Simulation summary

Ti_Zn point defect close to the interface of amorphous Al2O3 on amorphous InGaZn4O7, 2.3 Å deep in a-InGaZn4O7, measured from interface 1
functional: TASK
remark: one site in one model; shallow levels aren't counted
q for E_VBM ≤ EF ≤ E_CBM in a-InGaZn4O7: 2 e

an O vacancy with added F near the interface of amorphous HfO2 on amorphous InGaZn4O7, 0.6 Å into the amorphous InGaZn4O7 from interface 1
functional: HSE06
remark: one site in one model; shallow levels aren't counted
q for E_VBM ≤ EF ≤ E_CBM in a-InGaZn4O7: 1 e